Computed values

Within rev-vdW-DF2, N2 on acac-precovered Ru(0001) (2.5 acac/nm²) (1.59 nm² cell, acac: acetylacetonate) (remark: this method missed its lab check on clean surfaces; the clean surface's cell may differ in width) is found to have an adsorption energy relative to that on the clean surface (positive = destabilized) of 0.01 eV.